Computed values

reaction hfac* → CHC(CF3)O* + CF3CO* on Ir(100), hfac: hexafluoroacetylacetonate | RPBE//rev-vdW-DF2 (remark: not checked against measurements) | Δ_rE for separately adsorbed species: -0.61 eV
*CHCHN → *C2H2 + *N on Ni2Al3(10-11) (Al-terminated) | r2SCAN+rVV10//rev-vdW-DF2 (remark: not checked against measurements) | Δ_rE for separately adsorbed species: -1.25 eV
Ta2O5 in the amorphous state, reaction Ta-O + H2S → Ta-SH + H-O of one molecule with one Ta-O bond, attack on the Ta of an TaO5 unit at one 2.01 Å bond chosen for a low saddle point, leaving O shared by 3 Ta at 100° and 141° to that bond | r2SCAN+rVV10 (remark: this method missed its lab check on reaction energies; a learned potential made the glass; the search is unsure in glasses with a metal; the attacked bond doesn't fully break; the product is barely a minimum) | product-state energy with the free molecule plus empty glass as the zero of energy (negative = more stable): 0.68 eV
the reaction AlH(CH3)2F* + RuF4* → Al(CH3)2F* + RuHF4* on Al/Ru-terminated RuAl(110) | rev-vdW-DF2 (remark: this method puts whole depositions too far uphill) | Δ_rE for separately adsorbed species: 0.05 eV
the reaction CH3CH2OH* → CH3CHOH* + H* on Mo(110) precovered with 10.7 CO per nm², 1.12 nm² cell | optB88-vdW//rev-vdW-DF2 (remark: not checked against measurements; includes a transfer of charge that depends on the cell, and is probably overstated) | Δ_rE for separately adsorbed species: 0.10 eV
Si(110), with one F on each top Si atom, etch step (*Si)SiF3 + H2O(g) → *SiH + SiF3(OH)(g) (H2O breaking the last Si-Si back bond; once the site has reacted with 2 F2), 1.25 nm² cell | HSE06-D3(BJ)//r2SCAN+rVV10 (remark: not checked against measurements; may include the relief of strain in an etched pit) | energy of the separated products relative to the separated reactants: -2.13 eV | final-state energy relative to the separated reactants (products still adsorbed): -2.53 eV | desorption energy of the gas-phase product: 0.40 eV
SiH2Cl2* → SiH2Cl* + Cl* on the Ni-terminated (100) surface of δ-Ni2Si (b < a < c setting) with 2.9 CH2CHCH2/nm² preadsorbed, 1.05 nm² of surface per periodic cell | rev-vdW-DF2 (remark: not checked against measurements; the layer rearranges into a higher form than its reference, and a lower one may exist) | Δ_rE for separately adsorbed species: -0.19 eV
loss of one H atom from adsorbed CH3CH2CH3 to the Pt(111) surface, leaving CH3CH2CH2* and H* | RPBE//rev-vdW-DF2 (remark: not checked against measurements) | Δ_rE for separately adsorbed species: 0.18 eV
a-Al2O3 with 7.2 OH/nm², etch step *Al + *OH + HF(g) → *Al-F + H2O(g) (HF turning OH into H2O), simulation cell with a 1.11 nm² cross-section parallel to the surface | r2SCAN+rVV10 (remark: not checked against measurements; one patch of a glass that a learned potential made; the surface is metastable, as it has a lower form) | reaction energy from the separated reactants to the separated products, at the best site found: -0.73 eV
reaction Al(N(CH3)2)(CH3)2* → Al(N(CH3)2)(CH3)* + CH3* on Al-terminated D023-ZrAl3(110) | optB88-vdW//rev-vdW-DF2 (remark: this method puts whole depositions too far uphill) | Δ_rE for separately adsorbed species: -0.11 eV
(100)-oriented β-ZrF4 surface, ligand transfer F* + SiFCl3 → Cl* + SiF2Cl2, which hands Cl to a top Zr atom (originally bonded to 6 F), simulation cell with a 1.54 nm² cross-section parallel to the surface | r2SCAN+rVV10 (remark: not checked against measurements; the product has a lower form) | net reaction energy including product desorption, relative to the separated reactants: 0.03 eV | E_des of the gaseous product: 0.70 eV
CFCCHC(CF2)O* → CF2CCHCCF* + O* on Al/Cu-terminated θ-CuAl2(101) | RPBE//rev-vdW-DF2 (remark: not checked against measurements; the surface itself rearranges) | Δ_rE for separately adsorbed species: -1.30 eV
I loss from SiIOCH3* to give SiOCH3* and I* on the Si-terminated (210) facet of HfSi (axis convention b < c < a) | r2SCAN+rVV10//rev-vdW-DF2 (remark: not checked against measurements) | Δ_rE for separately adsorbed species: -0.04 eV
the reaction Ni(CH3N(CH3)CH2CHN(CH3)CH3)Cl2* → NiCl2* + CH3N(CH3)CH2CHN(CH3)CH3* on Ni(111) | optB88-vdW//rev-vdW-DF2 (remark: this method puts whole depositions too far uphill) | Δ_rE for separately adsorbed species: 0.08 eV
the reaction HfCp2(NH)Cl2* → HfCp2Cl2* + NH* on Hf/N-terminated HfN(100) | RPBE//rev-vdW-DF2 (remark: this method puts whole depositions too far uphill) | Δ_rE for separately adsorbed species: 0.63 eV
amorphous GeO2, reaction Ge-O + HCl → Ge-Cl + H-O of one molecule with one Ge-O bond, at one 1.75 Å bond picked as typical, with the attacked Ge bonded to 4 O, and the leaving O to 2 Ge at an angle of 126° to the bond | PBE0-D3(BJ) on r2SCAN+rVV10 geometries (remark: the same calculation in r2SCAN+rVV10 missed its lab check on reaction energies; a learned potential made the glass) | product-state energy with the free molecule plus empty glass as the zero of energy (negative = more stable): 0.41 eV
reaction Cu(CF2C(O)CHC(CF3)O)(cod)* → Cu(cod)* + CF2C(O)CHC(CF3)O* on Al/Cu-terminated η2-CuAl(001) (axes b < c < a), cod: 1,5-cyclooctadiene | optB88-vdW//rev-vdW-DF2 (remark: this method puts whole depositions too far uphill) | Δ_rE for separately adsorbed species: -0.56 eV
HfO2(001) (monoclinic phase, bare surface), etch step SF4(g) → F (on 1 Hf) + F (on 2 Hf) + SF2 (on 1 O), with the surface's Hf-O parted (SF4 breaking its S-F bond), simulation cell with a 1.06 nm² cross-section parallel to the surface | RPBE//r2SCAN+rVV10 (remark: not checked against measurements; the surface is metastable, as it has a lower form) | reaction energy from the separated reactants to the product: -3.64 eV
MgF2(110), ligand transfer F* + AlCl2(CH3) → Cl* + AlFCl(CH3), which hands Cl to a top Mg atom (originally bonded to 5 F), 1.58 nm² cell | HSE06-D3(BJ)//r2SCAN+rVV10 (remark: not checked against measurements; the ligand ends on another atom) | E(separated products) − E(most strongly bound state found): 2.50 eV
decomposition of adsorbed Ru(PF3)5 to adsorbed Ru(PF3)4 and adsorbed PF3 on Ru(0001) with 2.5 preadsorbed I atoms per nm², 1.59 nm² of surface per periodic cell | RPBE//rev-vdW-DF2 (remark: this method puts whole depositions too far uphill; an adsorbed state may be short-lived; the layer rearranges into a lower form than its reference; the layer has a lower arrangement that the search missed; the search may have missed a lower arrangement of the layer) | Δ_rE for separately adsorbed species: -1.03 eV
PH* scission into H* + P* over mixed Mo/Si-terminated MoSi2(110) in its tetragonal structure | optB88-vdW//rev-vdW-DF2 (remark: not checked against measurements) | Δ_rE for separately adsorbed species: -0.75 eV
loss of one H atom from adsorbed CHCHCCCHCHCC to the Rh(100) surface, leaving CCHCCCHCHCC* and H* | rev-vdW-DF2 (remark: not checked against measurements) | Δ_rE for separately adsorbed species: 0.10 eV
surface reaction Ta(NH)I4(ads) → Ta(HI)NI3(ads) on N-terminated ε-TaN(10-11) | optB88-vdW//rev-vdW-DF2 (remark: this method puts whole depositions too far uphill) | Δ_rE for separately adsorbed species: 1.29 eV
amorphous GeSe2, reaction Se-Se + H2 → Se-H + H-Se of one molecule with one Se-Se bond, at one 2.35 Å bond picked as typical, with the attacked Se bonded to 1 Se and 1 Ge, and the leaving Se to 1 Se and 1 Ge at an angle of 94° to the bond | rev-vdW-DF2 on r2SCAN+rVV10 geometries (remark: the same calculation in r2SCAN+rVV10 missed its lab check on reaction energies; a learned potential made the glass) | product-state energy with the free molecule plus empty glass as the zero of energy (negative = more stable): 0.00 eV